Computed values

When Sn3(PO4)F3 in R3 is calculated with r2SCAN, the formation enthalpy is -2.2 eV per atom. When Ga3Pd2Sc2Ge in Cm, monoclinic is calculated with r2SCAN, the formation enthalpy is -0.8 eV per atom. When Zn3Au2La3 in Cmcm, orthorhombic is calculated with r2SCAN, the formation enthalpy is -0.6 eV per atom. We ran r2SCAN on ZnRu3Zr4 in Pmmm, orthorhombic and found that its formation enthalpy is -0.6 eV per atom. When Co2Mn3 in R-3m, rhombohedral is calculated with r2SCAN, the formation enthalpy is -0.1 eV per atom. When CaPtZn3 in Cmcm is calculated with r2SCAN, the formation enthalpy is -0.5 eV per atom. When Al3Ni2MgLa2 in Cm, monoclinic is calculated with r2SCAN, the formation enthalpy is -0.5 eV per atom. When CaSc2Ni9 in R-3m is calculated with r2SCAN, the formation enthalpy is -0.3 eV per atom. We ran r2SCAN on Sn2Au3Pd4 in C2/m, monoclinic and found that its formation enthalpy is -0.3 eV per atom. When HgK2Cs3F9 in P-3m1, trigonal is calculated with r2SCAN, the formation enthalpy is -2.4 eV per atom. We ran r2SCAN on Sn3Au4Ba2Sb in P-4m2, tetragonal and found that its formation enthalpy is -0.6 eV per atom. We ran r2SCAN on GaIn5Zn in C2/c, monoclinic and found that its formation enthalpy is 0.1 eV per atom. We ran r2SCAN on HgK2GeO4 in I-4, tetragonal and found that its formation enthalpy is -1.5 eV per atom. We ran r2SCAN on PuAgF5 in C2/c, monoclinic and found that its formation enthalpy is -3.0 eV per atom. When ZnPdNiZr in F-43m, cubic is calculated with r2SCAN, the formation enthalpy is -0.5 eV per atom. When NbK2CsO4 in I-42m, tetragonal is calculated with r2SCAN, the formation enthalpy is -2.4 eV per atom. When Fe2SrTlCl8 in C2/m, monoclinic is calculated with r2SCAN+U+rVV10, the formation enthalpy is -1.5 eV per atom. When AuRh5Ti6 in Immm, orthorhombic is calculated with r2SCAN, the formation enthalpy is -0.7 eV per atom. When Pt2ZnAl in I4/mmm is calculated with r2SCAN, the formation enthalpy is -0.8 eV per atom. We ran r2SCAN+U+rVV10 on Fe2AgTlCl8 in R-3, rhombohedral and found that its formation enthalpy is -1.0 eV per atom. When MgNa6S4 in P63mc, hexagonal is calculated with r2SCAN, the formation enthalpy is -1.4 eV per atom. We ran r2SCAN on Na2SrHfS4 in P2/m and found that its formation enthalpy is -1.8 eV per atom. We ran r2SCAN on IrMnV2 in F-43m, cubic and found that its formation enthalpy is -0.5 eV per atom. We ran r2SCAN+rVV10 on ordered Ga0.5Al0.5Cl2 in Pnna, orthorhombic and found that its formation enthalpy is -1.5 eV per atom. When Ga2AgBa5 in I4/mcm, tetragonal is calculated with r2SCAN, the formation enthalpy is -0.3 eV per atom. We ran r2SCAN+rVV10 on Rb2K2OI2 in I4/mmm and found that its formation enthalpy is -1.5 eV per atom. We ran r2SCAN on SnCu2Pd6 in C2/m, monoclinic and found that its formation enthalpy is -0.2 eV per atom. When C14H6Cl2F4N6 in P21/c, monoclinic is calculated with r2SCAN+rVV10, the formation enthalpy is -0.2 eV per atom. We ran r2SCAN on Pd8Zn2As in Immm and found that its formation enthalpy is -0.4 eV per atom. When C19H12ClN5O2S in P-1, triclinic is calculated with r2SCAN+rVV10, the formation enthalpy is 0.0 eV per atom. We ran r2SCAN on FrPtS2O8 in P-1, triclinic and found that its formation enthalpy is -1.3 eV per atom. When Tc5Nb4Ti in P4/mmm, tetragonal is calculated with r2SCAN, the formation enthalpy is -0.5 eV per atom.